DFT results

Within HSE06 hybrid DFT, a C_O center in HfO2 (No. 29) (on the O site with 3 Hf neighbours at a mean 2.10 Å, net spin 1 μB at charge +1 and 0 μB at charge 0, in a metastable form at charge +1) (remark: such values missed their lab check) is found to have a structural relaxation energy of the q = +1 state from the atomic positions of the q = 0 state of 1.17 eV, a HR factor, q = +1, starting at the q = 0 geometry of 35, an effective phonon energy ħΩ in charge state +1, along the +1/0 configuration coordinate of 28 meV, a structural relaxation energy of the q = 0 state from the atomic positions of the q = +1 state of 1.11 eV, a HR factor, q = 0, starting at the q = +1 geometry of 34 and an effective phonon energy ħΩ in charge state 0, along the +1/0 configuration coordinate of 27 meV. Within HSE06 hybrid DFT, an O_i-Zr_Si pair in low quartz (SiO2) (net spin 0 μB at charge 0 and 1 μB at charge -1) (remark: a lower electronic state was found; from an extrapolated curve; such values missed their lab check) is found to have a structural relaxation energy of the q = -1 state from the atomic positions of the q = 0 state of 5.05 eV and a HR factor, q = -1, starting at the q = 0 geometry of 100. A P_Si-Ge_Si pair in beta-Si3N4 (net spin 0 μB at charge -1 and 1 μB at charge -2, in a metastable form at charge -2) was studied in HSE06 hybrid DFT (remark: it has rearranged away from the named sites; one charge is never the lowest (negative U); such values missed their lab check), where its structural relaxation energy of the q = -1 state from the atomic positions of the q = -2 state equals 1.52 eV, its HR factor, q = -1, starting at the q = -2 geometry equals 35, its effective phonon energy ħΩ in charge state -1, along the -1/-2 configuration coordinate equals 39 meV, its effective phonon energy ħΩ in charge state -2, along the -1/-2 configuration coordinate equals 38 meV and its emission linewidth at 0 K for hole capture by the -2 charge state equals 0.65 eV. A H_i-V_O pair in ordered Hf0.5Zr0.5O2 (No. 7) (on the O site with 1 Hf + 2 Zr neighbours at a mean 2.11 Å, net spin 0 μB at charge +1 and 1 μB at charge 0) was studied in r2SCAN meta-GGA (remark: one charge is never the lowest (negative U); such values missed their lab check), where its structural relaxation energy of the q = +1 state from the atomic positions of the q = 0 state equals 0.89 eV, its HR factor, q = +1, starting at the q = 0 geometry equals 21, its effective phonon energy ħΩ in charge state +1, along the +1/0 configuration coordinate equals 34 meV and its effective phonon energy ħΩ in charge state 0, along the +1/0 configuration coordinate equals 27 meV.